Calculated properties

Compound	Space group	Case	Functional	Remark	Result
ordered Ta0.5Nb0.5VO5	P4, #75	+2.4% uniaxial strain along [001]	PBEsol	-	energy relative to the unstrained cell 2.127 meV/atom; uniaxial stress, positive in tension 2.224 GPa
monoclinic ZrO2	P21/c	-1.5% biaxial strain in the (001) plane	PET-MAD-S 1.6+D3(BJ) (machine-learned potential)	-	energy relative to the unstrained cell 6.586 meV/atom; mean in-plane stress, positive in tension -6.046 GPa
Ga7P3Sb4	R3m, #160	+2% uniaxial strain along [0001]	BLYP+D3(BJ)	-	energy relative to the unstrained cell 3.559 meV/atom; uniaxial stress, positive in tension 2.258 GPa
ZrSnS2Se2	C2, #5	-1.5% uniaxial strain along [010]	PET-OMat-S (machine-learned potential)	-	energy relative to the unstrained cell 0.242 meV/atom; uniaxial stress, positive in tension -0.142 GPa
HfZr6CN6	Cm	-1.5% biaxial strain in the (100) plane	PET-MAD-S 1.6 (machine-learned potential)	-	energy relative to the unstrained cell 8.747 meV/atom; mean in-plane stress, positive in tension -7.848 GPa
ordered W0.5Mo0.5S1.5Te0.5	P3m1, #156	+1.6% biaxial strain in the (0001) plane	PBE+D3(BJ)	-	energy relative to the unstrained cell 7.214 meV/atom; mean in-plane stress, positive in tension 3.854 GPa
ordered Hg0.5Zn0.5Se	R3m, #160	+2.4% biaxial strain in the (11-20) plane	PET-MAD-S 1.6 (machine-learned potential)	-	energy relative to the unstrained cell 8.746 meV/atom; mean in-plane stress, positive in tension 2.172 GPa
RbCdF3	Pm-3m	-2.25% biaxial strain in the (110) plane, other dimensions held	CHGNet 0.3.0+D3(BJ) (machine-learned potential)	-	energy relative to the unstrained cell 6.674 meV/atom; mean in-plane stress, positive in tension -2.998 GPa
ZnCr2Se4	Fd-3m, #227	-0.8% uniaxial strain along [111]	SevenNet-0 (machine-learned potential)	-	energy relative to the unstrained cell 0.293 meV/atom; uniaxial stress, positive in tension -0.547 GPa
In2Ga2PAs2Sb	Pmm2	+1.6% uniaxial strain along [001], other dimensions held	revPBE+D3(BJ)	-	energy relative to the unstrained cell 1.828 meV/atom; uniaxial stress, positive in tension 1.394 GPa
W2MoSi6	C222	+1% biaxial strain in the (001) plane	RPBE	-	energy relative to the unstrained cell 3.286 meV/atom; mean in-plane stress, positive in tension 3.811 GPa
ordered W0.5Mo0.5O3	P21, #4	-3% biaxial strain in the (001) plane	PET-MAD-S 1.6 (machine-learned potential)	-	energy relative to the unstrained cell 4.745 meV/atom; mean in-plane stress, positive in tension -1.705 GPa
RuWO5	Amm2, #38	-1.5% biaxial strain in the (100) plane	PBEsol	doubtful	energy relative to the unstrained cell 10.36 meV/atom
SiO2	P6222, #180	-1% biaxial strain in the (0001) plane	PBE	-	energy relative to the unstrained cell 1.400 meV/atom; mean in-plane stress, positive in tension -1.432 GPa
ordered CrSe0.5Te0.5	Amm2, #38	-2.25% biaxial strain in the (100) plane, other dimensions held	MACE-MPA-0 (machine-learned potential)	-	energy relative to the unstrained cell 8.407 meV/atom; mean in-plane stress, positive in tension -2.612 GPa
NbWS3Te	Pm, #6	-1% biaxial strain in the (001) plane	PBE+D3(BJ)	-	energy relative to the unstrained cell 2.903 meV/atom; mean in-plane stress, positive in tension -1.852 GPa
C	-	2D sheet, +4% uniaxial strain in its plane, at right angles to a shortest lattice vector	AM05	-	energy relative to the unstrained cell 42.06 meV/atom; uniaxial stress, positive in tension 12.67 N/m
Zr3Si3N8	R3	-0.5% uniaxial strain along [0001]	MACE-MPA-0+D3(BJ) (machine-learned potential)	-	energy relative to the unstrained cell 0.198 meV/atom; uniaxial stress, positive in tension -1.120 GPa
ordered In0.4Ga0.4Al0.2N	Imm2, #44	+1% biaxial strain in the (001) plane	GFN1-xTB (tight binding)	-	energy relative to the unstrained cell 1.060 meV/atom; mean in-plane stress, positive in tension 1.187 GPa
ordered SnS1.25Se0.75	R3m, #160	-2.25% uniaxial strain along [1-100], other dimensions held	PET-OMAD-S (machine-learned potential)	-	energy relative to the unstrained cell 3.121 meV/atom; uniaxial stress, positive in tension -1.888 GPa
ordered In0.5Ga0.5N	P3m1, #156	+3% uniaxial strain along [11-20], other dimensions held	MACE-MPA-0 (machine-learned potential)	-	energy relative to the unstrained cell 7.414 meV/atom; uniaxial stress, positive in tension 5.664 GPa
In2AlP2As	Imm2	-1% uniaxial strain along [010]	MACE-MPA-0 (machine-learned potential)	-	energy relative to the unstrained cell 0.663 meV/atom; uniaxial stress, positive in tension -0.841 GPa
ordered Hg0.5Zn0.5Se0.5Te0.5	R3m, #160	+1% uniaxial strain along [11-20]	PBE	-	energy relative to the unstrained cell 0.421 meV/atom; uniaxial stress, positive in tension 0.459 GPa
Si8Ge7C	F-43m, #216	+2% biaxial strain in the (001) plane	PET-MAD-S 1.6 (machine-learned potential)	-	energy relative to the unstrained cell 7.112 meV/atom; mean in-plane stress, positive in tension 2.819 GPa
ordered Si0.5Ge0.5	R-3m, #166	-2% biaxial strain in the (0001) plane	Tersoff (force field)	-	energy relative to the unstrained cell 10.97 meV/atom; mean in-plane stress, positive in tension -4.235 GPa
GeCSi6	Pm, #6	-4.5% biaxial strain in the (001) plane	SevenNet-l3i5 (machine-learned potential)	-	energy relative to the unstrained cell 28.38 meV/atom; mean in-plane stress, positive in tension -5.394 GPa
KNaZn2F6	Fm-3m	+3% uniaxial strain along [001]	SevenNet-l3i5 (machine-learned potential)	-	energy relative to the unstrained cell 3.621 meV/atom; uniaxial stress, positive in tension 2.720 GPa
Ga7P5As2	R3m	+3% biaxial strain in the (10-10) plane, other dimensions held	GFN1-xTB (tight binding)	-	energy relative to the unstrained cell 18.64 meV/atom; mean in-plane stress, positive in tension 4.053 GPa
Y2Sc3N5	C2/m	+3.6% shear strain between [001] and [010]	PET-OMat-S (machine-learned potential)	-	energy relative to the unstrained cell 6.600 meV/atom; shear stress 4.586 GPa
WGeSi	Cmmm, #65	+2.4% biaxial strain in the (001) plane	SevenNet-l3i5 (machine-learned potential)	-	energy relative to the unstrained cell 20.65 meV/atom; mean in-plane stress, positive in tension 8.851 GPa
BaHfFe2Si2	P4mm	+0.8% biaxial strain in the (100) plane	SevenNet-0 (machine-learned potential)	-	energy relative to the unstrained cell 0.811 meV/atom; mean in-plane stress, positive in tension 0.783 GPa
ordered Ge1.5Si1.5N4	C2, #5	+1.5% shear strain between [010] and [001]	LDA	-	energy relative to the unstrained cell 1.301 meV/atom; shear stress 2.722 GPa